We ran rev-vdW-DF2 on NiAs-type palladium monotelluride (101̄0) (7.2 Å film) and found that its electron work function is 4.88 eV. We ran r2SCAN on the (010) surface of HfNiGe (space group Pnma) (5.7 Å film) and found that its electron work function is 4.45 eV.